Calculated properties

Compound, Case, Theory, Remark, Se 3d binding energy shift relative to defect-free bulk in the initial-state approximation (single atom 2.6 Å from the defect centre) [eV], "Mean initial-state W 4f binding energy shift of 2 atoms at 2.6 Å from the defect centre, relative to the pristine crystal [eV]", "Mean initial-state Se 3d binding energy shift of 2 atoms at 2.7 Å from the defect centre, relative to the pristine crystal [eV]", "Mean initial-state W 4f binding energy shift of 2 atoms at 3.5 Å from the defect centre, relative to the pristine crystal [eV]", "Mean initial-state Se 3d binding energy shift of 4 atoms at 3.5 Å from the defect centre, relative to the pristine crystal [eV]", "Average initial-state Se 3d core-level shift (CLS, binding-energy scale) from pristine bulk for 2 atoms in the shell 4.2 Å from the defect center, lower in value of the shell's 2 environments [eV]"
2H-tungsten(IV) selenide, "(Cl_Se + Mo_W) complex, 2H, expt. lattice, +1 charge state", r²SCAN, "such values missed their lab check, which had only other elements", 0.44, 0.67, 0.39, 0.39, 0.41, 0.39